Compound, Case, Method, Remark, Most stable charge state for E_F at the valence band maximum of orthorhombic Hf0.5Zr0.5O2 [e], Favoured charge state with the Fermi level at the conduction band edge of orthorhombic Hf0.5Zr0.5O2 [e]
hydrogen interstitial near the interface between orthorhombic Hf0.5Zr0.5O2(100) and amorphous Al2O3, "6.4 Å deep on the o-Hf0.5Zr0.5O2 side of interface 1, +1 charge state bonded to 1 O, -1 charge state bonded to 1×Hf + 2×Zr", HISS, one site in one model; shallow levels aren't counted, 1, -1
oxygen interstitial near the interface between orthorhombic Hf0.5Zr0.5O2(100) and amorphous SiO2, "0.4 Å into the orthorhombic Hf0.5Zr0.5O2 from interface 1, bonded to 1 Hf + 2 O at charge +2, bonded to 1 Hf + 1 Si + 1 Zr at charge -2", HISS, one site in one model; shallow levels aren't counted; the defect moves or rebonds away from this site; its depth differs with its charge, 2, -2